Calculated properties

1. MgLaPdSi2 (I-4m2): r2SCAN+SOC DOS within ~0.4 eV of E$_{F}$ 0.253 states/eV per atom